First-principles data

| Formula | Case | Method | Change in activation energy on including ZPE, with the adsorbed state as the initial state [eV] | ZPE correction to the transition state energy, referenced to the separated reactants [eV] | Zero-point correction to E_ads before reaction [eV] | Change in the product's energy relative to the separated reactants on including ZPE [eV] |
|---|---|---|---|---|---|---|
| otherwise H-passivated Si(110) surface | reaction P(SiH3)3(g) → P(SiH3)2* + SiH3* (dissociative adsorption) at two bonded surface atoms (bare Si and bare Si), A = 1.25 nm² per surface cell | r2SCAN+rVV10 | -0.02 | 0.00 | 0.02 | 0.03 |